Calculated properties

Compound; Case; Theory; Remark; Result
amorphous SiO₂ with a surface OH concentration of 4.1 × 10¹⁴ cm⁻²; etch step (*O)3SiF + HF(g) → (*O)2SiF2 + *OH (HF breaking the Si-O back bond, with a neighbouring group of the surface as the proton's relay), one Si at the site coordinated before the step to F at 1.58 Å and O at 1.60, 1.61 and 1.63 Å, 1.45 nm² simulation cell; transition-state theory on HSE06-D3(BJ)//r2SCAN+rVV10; "r2SCAN+rVV10 missed its lab check on barriers; one patch of a glass that a learned potential made; one site of one small amorphous model; the reference surface relaxed to a lower form; the surface is metastable, as it has a lower form"; "log10 of the reaction rate per free site (s⁻¹) from the gas at 1 Torr and 25 °C -4.9; log10 of the reaction rate per free site (s⁻¹) from the gas at 1 Torr and 250 °C -2.0; log10 of the reaction rate per free site (s⁻¹) from the gas at 1 Torr and 600 °C -0.4; log10 of the first-order rate constant in s⁻¹ for reaction of the adsorbed reactant at 25 °C -2.9; log10 of the first-order rate constant in s⁻¹ for reaction of the adsorbed reactant at 250 °C 3.5; log10 of the first-order rate constant in s⁻¹ for reaction of the adsorbed reactant at 600 °C 6.9"
Si(110), with one H on each top Si atom; "etch step (*Si)(*SiH)SiCl2 + HCl(g) → (*SiH)SiCl3 + *SiH (HCl breaking the Si-Si back bond; once the site has reacted with 1 HCl), 1.25 nm² cell"; transition-state theory on RPBE//r2SCAN+rVV10; r2SCAN+rVV10 missed its lab check on barriers; "log10 of the reaction rate per free site in s⁻¹ from the gas phase at 1 Torr and 25 °C -21.6; log10 of the reaction rate per free site in s⁻¹ from the gas phase at 1 Torr and 250 °C -11.1; log10 of the reaction rate per free site in s⁻¹ from the gas phase at 1 Torr and 600 °C -5.4"
Ge(111) with a single hydrogen atom chemisorbed on each first-layer germanium atom; etch step (*Ge)3GeH + HBr(g) → (*Ge)3GeBr + H2(g) (HBr replacing H), 1.25 nm² surface cell; transition-state theory on HSE06-D3(BJ)//r2SCAN+rVV10; r2SCAN+rVV10 missed its lab check on barriers; "log10 of the reaction rate per free site in s⁻¹ from the gas phase at 1 Torr and 25 °C -11.2; log10 of the reaction rate per free site in s⁻¹ from the gas phase at 1 Torr and 250 °C -4.8; log10 of the reaction rate per free site in s⁻¹ from the gas phase at 1 Torr and 600 °C -1.3; base-10 logarithm of the first-order rate constant in s⁻¹ for reaction of the adsorbed reactant at 25 °C -5.0; base-10 logarithm of the first-order rate constant in s⁻¹ for reaction of the adsorbed reactant at 250 °C 2.7"
clean Si(001)-(2×1); reaction PH3(g) → PH2* + H* (dissociative adsorption) at neighbouring atoms of two dimers in one row (bare Ge and bare Ge), 2.36 nm² surface cell; transition-state theory on RPBE//r2SCAN+rVV10; "r2SCAN+rVV10 missed its lab check on barriers; a higher saddle may lie on the way; the path was followed in a higher electronic state"; "log10 of the reaction rate per free site in s⁻¹ from the gas at 1 Torr and 400 °C -1.1; log10 of the reaction rate per free site in s⁻¹ from the gas at 1 Torr and 600 °C -0.2; log10 of the reaction rate per free site in s⁻¹ from the gas at 1 Torr and 800 °C 0.3; log10 of the reaction rate per free site in s⁻¹ from the gas at 1 Torr and 1000 °C 0.7"